Calculated properties

amorphous SiO2 with 1.4 free OH groups per nm², one impact of a neutral 25 eV Ar atom, incident along the normal, on a line that passes 1.52 Å from O 3.6 Å below the top and 1.12 Å from O 6.3 Å below the top, slab at 0 K | r2SCAN molecular dynamics (remark: one trajectory, not a mean; a learned potential made the glass) | max. Ar depth relative to the highest host atom (positive below, negative above) 5.22 Å | smallest projectile–H internuclear distance during the collision 2.74 Å | smallest projectile–O internuclear distance during the collision 1.90 Å | smallest projectile–Si internuclear distance during the collision 1.66 Å
Cl:Si0.5Ge0.5(100)-2×1 with one terminal Cl on each of the two atoms of every dimer, one impact of a neutral 25 eV Ar atom, incident along the normal, aimed at a point 0.1 Å from the middle of the widest gap between the top atoms, on a line that passes 1.85 Å from Ge 1.2 Å below the top and 0.23 Å from Ge 2.5 Å below the top, slab at 0 K | r2SCAN molecular dynamics (remark: one trajectory, not a mean) | max. Ar depth relative to the highest host atom (positive below, negative above) 1.17 Å | smallest projectile–Cl internuclear distance during the collision 2.65 Å | smallest projectile–Ge internuclear distance during the collision 1.60 Å | smallest projectile–Si internuclear distance during the collision 3.23 Å | maximum recoil energy of any Si target atom 0.78 eV | maximum recoil energy of any Ge target atom 11.67 eV
MoS2 monolayer, one impact of a neutral 15 eV Ar atom, incident along the normal, on a line that passes 1.44 Å from S at the top and 1.89 Å from S at the top, slab at 0 K | RPBE molecular dynamics (remark: not checked against measurements; one trajectory, not a mean) | max. Ar depth relative to the highest host atom (positive below, negative above) -0.50 Å | greatest recoil energy of any of the slab's atoms 2.02 eV
bare monoclinic HfO2(-111), one impact of a neutral 50 eV Ar atom, incident along the normal, aimed at a point 0.1 Å from the middle of the widest gap between the top atoms, on a line that passes 0.30 Å from O 2.0 Å below the top and 1.78 Å from Hf 1.5 Å below the top, slab at 0 K | r2SCAN molecular dynamics (remark: one trajectory, not a mean) | max. Ar depth relative to the highest host atom (positive below, negative above) 3.01 Å | smallest projectile–Hf internuclear distance during the collision 1.86 Å | smallest projectile–O internuclear distance during the collision 1.42 Å | maximum recoil energy of any O target atom 15.14 eV | maximum recoil energy of any Hf target atom 6.63 eV
bare Si(100)-p(2×2) surface with asymmetric dimers, one impact of a neutral 50 eV Ar atom, incident at 30° from the normal, on a line that passes 0.40 Å from Si 0.7 Å below the top and 1.33 Å from Si 1.4 Å below the top, slab at 0 K | r2SCAN molecular dynamics (remark: the slab is thin for this impact; one trajectory, not a mean) | max. Ar depth relative to the highest host atom (positive below, negative above) -0.04 Å
Mo(110), with half a layer of O in threefold hollows (2×1), one impact of a neutral 25 eV Ar atom, incident along the normal, aimed at a point 0.1 Å from the highest Mo atom, on a line that passes 1.77 Å from O 1.1 Å above the top and 1.78 Å from O 1.1 Å above the top, slab at 0 K | r2SCAN molecular dynamics (remark: one trajectory, not a mean) | max. Ar depth relative to the highest host atom (positive below, negative above) -1.45 Å | smallest projectile–Mo internuclear distance during the collision 1.58 Å | smallest projectile–O internuclear distance during the collision 2.05 Å | maximum recoil energy of any Mo target atom 11.76 eV | maximum recoil energy of any O target atom 1.58 eV
(0001) facet of a graphite crystal, one impact of a neutral 48 eV Ar atom, incident along the normal, aimed at a point 0.1 Å from the highest C atom, on a line that passes 0.10 Å from C at the top and 1.36 Å from C at the top, slab at 0 K | r2SCAN molecular dynamics (remark: one trajectory, not a mean) | max. Ar depth relative to the highest host atom (positive below, negative above) -0.03 Å | smallest projectile–C internuclear distance during the collision 1.27 Å | maximum recoil energy of any C target atom 15.12 eV
restructured model of amorphous Si3N4 containing NH2 and NH, one impact of a neutral 15 eV Ar atom, incident along the normal, aimed at a point 0.1 Å from the highest Si atom, on a line that passes 0.60 Å from H 0.7 Å above the top and 0.66 Å from N at the top, slab at 0 K | r2SCAN molecular dynamics (remark: one trajectory, not a mean; a learned potential made the glass) | max. Ar depth relative to the highest host atom (positive below, negative above) -0.14 Å | smallest projectile–H internuclear distance during the collision 1.72 Å | smallest projectile–N internuclear distance during the collision 1.92 Å | smallest projectile–Si internuclear distance during the collision 2.43 Å
clean W(110) surface, one impact of a neutral 25 eV Ar atom, incident along the normal, aimed at a point 0.1 Å from the middle of the widest gap between the top atoms, on a line that passes 1.57 Å from W at the top and 1.73 Å from W at the top, slab at 0 K | r2SCAN molecular dynamics (remark: one trajectory, not a mean) | max. Ar depth relative to the highest host atom (positive below, negative above) -0.32 Å | smallest projectile–W internuclear distance during the collision 1.76 Å | maximum recoil energy of any W target atom 5.63 eV